DFT results

| formula | symmetry | system | method | specific surface energy [J m-2] |
|---|---|---|---|---|
| Re4PbO12 (411) | Im-3m, no. 229 | - | r2SCAN | 1.11 |
| Zn10Mg5Ca3 (001) | Cc, no. 9 | - | r2SCAN | 0.88 |
| TaLuP2 (20-21) | P6_3/mmc, no. 194 | - | r2SCAN | 1.47 |
| Ag3MgSc4 (010) | Pmmm, no. 47 | - | r2SCAN | 1.19 |
| PtPdFe2 (111) | P4/mmm, no. 123 | - | r2SCAN | 1.82 |
| Pb4Sn2VSbO13 | P21 | (110) surface | r2SCAN | 0.92 |
| alpha2-GaTi3 (20-21) | - | - | r2SCAN | 2.03 |
| Sn3TeS5 (10-12) | P31m, no. 157 | - | r²SCAN+rVV10 | 0.36 |
| Nb2ReB2 | P4/mbm | (301) surface | PBEsol | 3.60 |
| AlGaZnGeN4 (230) | Pc, no. 7 | - | r2SCAN | 2.03 |
| Ga2SbAs | Pna21 | (120) surface | r²SCAN+rVV10 | 0.65 |
| Sc2S3 (40-5) | C2/m, no. 12 | - | r2SCAN | 0.53 |